Computed values

At the r2SCAN+rVV10 level, Sc2TlC (P63/mmc) shows a formation enthalpy of -0.7 eV/atom.
At the DFT-HSE06 level, Sc3AsTe3 (#11) shows a formation enthalpy of -1.4 eV/atom.
According to DFT-r2SCAN, Sc3CoGe3 (C2/m) has a formation enthalpy of -0.8 eV/atom.
According to DFT-r2SCAN, AlMn2Si2 (#12) has a formation enthalpy of -0.2 eV/atom.
At the HSE06+D3 level, BeAg2SiTe4 (#82) shows a formation enthalpy of -0.2 eV/atom.
At the r2SCAN+rVV10 level, PtGeSe (#29) shows a formation enthalpy of -0.6 eV/atom.
According to DFT-r2SCAN, TaAuCa2O6 (#11) has a formation enthalpy of -2.5 eV/atom.
According to r2SCAN+rVV10, rock-salt CdTe has a formation enthalpy of -0.4 eV/atom. When CdTe (zincblende, F-43m) is measured, the formation enthalpy is -100.5 kJ/mol (298.15 K).
At the DFT-HSE06 level, CoNi4O8 (#12) shows a formation enthalpy of -1.0 eV/atom.
According to r2SCAN+rVV10, Hf2CSe MAX phase has a formation enthalpy of -1.3 eV/atom.
At the r2SCAN+U level, ZrMnO3 (#148) shows a formation enthalpy of -3.1 eV/atom.
According to DFT-r2SCAN, ZnCu2SiTe2S2 (#5) has a formation enthalpy of -0.4 eV/atom.
At the DFT-HSE06 level, Ga5Sc3O12 (#230) shows a formation enthalpy of -2.6 eV/atom.
At the optB86b-vdW level, Cu8Si (I4/mmm) shows a formation enthalpy of 0.0 eV/atom.
At the B3LYP level, CuAu-ordered InGaP2 (P-4m2) shows a formation enthalpy of -0.4 eV/atom.
At the r2SCAN+U level, CdNi2F6 (P-31m) shows a formation enthalpy of -2.4 eV/atom.
At the DFT-r2SCAN level, NaPdF3 (P-1) shows a formation enthalpy of -2.1 eV/atom.
According to r2SCAN+rVV10, Rb3Au3P2 (R-3m) has a formation enthalpy of -0.6 eV/atom.
At the DFT-r2SCAN level, leucophanite (BeCaNaSi2O6F) shows a formation enthalpy of -3.1 eV/atom.
According to DFT-HSE06, DyInO3 (P63cm) has a formation enthalpy of -2.7 eV/atom.
According to DFT-HSE06, AgCd2BO4 (I-42m) has a formation enthalpy of -1.3 eV/atom.
At the DFT-r2SCAN level, TlAuSb (#33) shows a formation enthalpy of -0.1 eV/atom.
At the DFT-r2SCAN level, MnZn3S4 (#121) shows a formation enthalpy of -1.0 eV/atom.
According to DFT-r2SCAN, CdZn4O5 (P3m1) has a formation enthalpy of -1.5 eV/atom.